Simulation summary

Crystal  System  Functional  Remark  ΔG‡ at 25 °C (maximum rise in G from the reactants or any prior minimum) [kJ/mol]
aqueous-phase Si–C bond cleavage by H2O in Si(OH)₃-CH₂SiH₃ (SiC or SiCO cluster model)  6 further explicit waters, in pure water, an alternative to the lowest path found, dissociative path  ωB97M-V/SMD//B3LYP-D4  this method missed its lab check; rough, as a constrained structure stands in for a saddle  191.1